Computed values

orthorhombic Au2KCsSe2 (space group Amm2) by DSH -> calculated E_gap 3.46 eV
monoclinic SiO2 (silicon(IV) oxide) (space group Cc), +1.6% biaxial strain parallel to (010) by mBEEF -> calculated E_gap 6.07 eV; vs lab value: unstrained SiO2 (amorphous, fused silica): band gap = 9.0 eV (298 K)
tetragonal ZnLiKS2 (space group I-4m2) by SOGGA -> calculated E_gap 2.56 eV
rhombohedral La4Ba2SO7 (space group R3m) by BLYP -> calculated E_gap 3.51 eV
cubic CoPSe (cobalt phosphoselenide) (space group P2_13) by PBEsol+DMFT -> calculated E_gap 0.95 eV
tetragonal CuYOSe (space group P4/nmm), P = 7.5 GPa by DFT-PBEsol -> calculated E_gap 1.66 eV; vs lab value: CuYOSe (P4/nmm) at ambient pressure: optical gap = 2.58 eV (polycrystal, bulk)
orthorhombic RhMo (space group Cmmm) by HSEsol -> calculated E_gap 0.00 eV; vs lab value: RhMo (phase not stated): band gap = 0 eV (a metal, no gap)
Sn3Se2Te (space group P21/m) by WC -> calculated E_gap 0.00 eV